| Formula | Symmetry | Case | Method | Remark | E<sub>form</sub> [eV] |
|---|---|---|---|---|---|
| Ta<sub>2</sub>VC<sub>2</sub>Si | I4mm | neutral Ta vacancy defect (Va<sub>Ta</sub>) (5-fold site), 30-atom cell, from the pure elements | MACE-MPA-0 (machine-learned potential) | - | 4.54 |
| MgRuO4 | Pnc2 | neutral Ru-on-Mg antisite, 24-atom cell, from the pure elements | r2SCAN+D3(BJ)-ATM | - | 2.05 |
| Y3In4 | R-3 | neutral B interstitial, 28-atom cell, Y-rich | r2SCAN+SOC | doubtful: it includes the strain energy of another functional's geometry | 1.22 |
| Mo2Zn9Al3 | P-3m1 | neutral Al-on-Zn antisite (next to 2 Al, 2 Mo and 6 Zn), 42-atom cell, from the pure elements | LDA | doubtful: it includes the strain energy of another functional's geometry | -0.12 |
| SrMg8Ir4 | I4/mmm | neutral Ir vacancy, 52-atom cell, from the pure elements | r2SCAN | doubtful: the cell's symmetry or starting geometry may have kept it from a lower structure | 1.86 |
| As<sub>2</sub>Te<sub>3</sub> | - | neutral As vacancy defect (VAs) in a sheet, 35-atom cell, As-rich | MACE-MPA-0 (machine-learned potential) | - | 0.65 |
| HfTa<sub>3</sub>Nb<sub>2</sub>N<sub>6</sub> | P3m1 | neutral Hf-on-Ta antisite (HfTa) (site 3 of 3), 48-atom cell, from the pure elements | PBEsol | - | -1.02 |
| YPd<sub>4</sub>Al<sub>3</sub> | R-3m | neutral Pd vacancy defect (VPd) (14-fold site), 32-atom cell, from the pure elements | PBEsol | - | 2.06 |
| Cd<sub>6</sub>S<sub>5</sub>Se | R3 | neutral S vacancy defect (VS) (site 3 of 3), 24-atom cell, from the pure elements | HSE06 | - | 3.17 |
| Sc<sub>4</sub>GaTe<sub>2</sub>Se | P2/m | neutral Ga-on-Sc antisite (GaSc) (next to 2 Ga, 1 Se and 3 Te), 32-atom cell, from the pure elements | r2SCAN | - | 2.30 |
| CaRu<sub>2</sub>P<sub>2</sub> | I4/mmm | neutral C in an interstitial position (C<sub>i</sub>), 25-atom cell, from the pure elements | r2SCAN+rVV10 | - | 1.95 |
| Al<sub>7</sub>P<sub>2</sub>As<sub>3</sub>Sb<sub>2</sub> | R3m | neutral Al self-interstitial (Al<sub>i</sub>), 56-atom cell, from the pure elements | r2SCAN+D3(BJ) | doubtful: it includes the strain energy of another functional's geometry | 3.27 |
| ordered Zr<sub>1.5</sub>Ti<sub>1.5</sub>Au | Pmm2 | neutral Zr-on-Au antisite (ZrAu) (site 1 of 2), 32-atom cell, from the pure elements | HSE06 | doubtful: it includes the strain energy of another functional's geometry | 2.84 |
| MgYHgTl | F-43m | neutral Mg vacancy defect (VMg), 32-atom cell, from the pure elements | HSE06 | doubtful: it includes the strain energy of another functional's geometry | 1.07 |
| ordered AlP<sub>0.5</sub>As<sub>0.5</sub> | C2/m | neutral As vacancy defect (VAs), 32-atom cell, from the pure elements | LDA | doubtful: it includes the strain energy of another functional's geometry | 1.49 |
| Ga<sub>3</sub>Al<sub>4</sub>P<sub>6</sub>As | R3m | neutral Al vacancy defect (VAl) (site 4 of 4), 42-atom cell, from the pure elements | WC | doubtful: it includes the strain energy of another functional's geometry | 5.13 |
| Y₄GaAsS₂ | P2/m | neutral Ga on the S site (Ga_S) (site 1 of 2), 32-atom simulation cell, with respect to the elemental phases | LDA | doubtful: it includes the strain energy of another functional's geometry | 3.71 |
| RbLiZnSe<sub>2</sub> | I-4m2 | neutral Zn vacancy defect (VZn), 25-atom cell, from the pure elements | r2SCAN | - | 3.63 |
| ordered ZnS<sub>0.25</sub>Se<sub>0.75</sub> | Cm | neutral Se vacancy defect (VSe) (site 3 of 3), 32-atom cell, from the pure elements | r2SCAN | - | 3.88 |
| LaH<sub>2</sub>Cl | - | neutral H vacancy defect (VH) (6-fold site) in a sheet, 72-atom cell, from the pure elements | WC | doubtful: it includes the strain energy of another functional's geometry | 1.26 |
| Mg<sub>14</sub>GaSn | P-6m2 | neutral N in an interstitial position (N<sub>i</sub>), 32-atom cell, from the pure elements | HSE06 | doubtful: it includes the strain energy of another functional's geometry | -1.29 |
| Sn7Ge4Si | P3m1 | neutral Ge vacancy (site 2 of 4), 36-atom cell, from the pure elements | HSE06 | doubtful: it includes the strain energy of another functional's geometry | 2.35 |
| RbMnVBr<sub>6</sub> | P312 | neutral vanadium self-interstitial, 27-atom cell, from the pure elements | LDA | doubtful: it includes the strain energy of another functional's geometry | -0.18 |
| VZrCN | R-3m | neutral C vacancy defect (Va<sub>C</sub>), 32-atom cell, from the pure elements | HSE06 | doubtful: it includes the strain energy of another functional's geometry | 0.16 |
| SnCo<sub>3</sub>Ge<sub>2</sub> | P6/mmm | neutral Ge vacancy defect (VGe), 36-atom cell, from the pure elements | PET-OMat-S (machine-learned potential) | - | 2.60 |
| Ti<sub>12</sub>PtIn<sub>3</sub> | P4/mmm | neutral Pt-on-In antisite (PtIn) (site 2 of 2), 32-atom cell, from the pure elements | r2SCAN | - | -1.37 |
| ordered Ga<sub>0.375</sub>Al<sub>0.625</sub>As<sub>0.875</sub>Sb<sub>0.125</sub> | Cm | neutral Al vacancy defect (VAl) (site 2 of 5), 32-atom cell, from the pure elements | r2SCAN | - | 3.70 |
| Co<sub>2</sub>PtCu<sub>5</sub> | Cmmm | neutral C in an interstitial position (C<sub>i</sub>), 32-atom cell, from the pure elements | r2SCAN+rVV10 | doubtful: it includes the strain energy of another functional's geometry | 1.17 |
| SrCaO2 | P4/mmm | neutral O vacancy (next to 4 Ca and 2 Sr), 32-atom cell, from the pure elements | PBEsol | - | 6.48 |
| Sn<sub>4</sub>PtS<sub>9</sub>Se | P3m1 | neutral Sn-on-S antisite (SnS) (site 5 of 9), 45-atom cell, from the pure elements | r2SCAN+D3(BJ) | - | 2.35 |
| Sc<sub>3</sub>CoIn<sub>2</sub> | P4/mmm | neutral Co vacancy defect (VCo), 24-atom cell, from the pure elements | HSE06 | doubtful: it includes the strain energy of another functional's geometry | 2.17 |
| ordered In<sub>0.75</sub>Al<sub>0.25</sub>As | P-4m2 | neutral In-on-As antisite (InAs) (next to 2 Al and 2 In), 32-atom cell, from the pure elements | SevenNet-l3i5 (machine-learned potential) | - | 1.99 |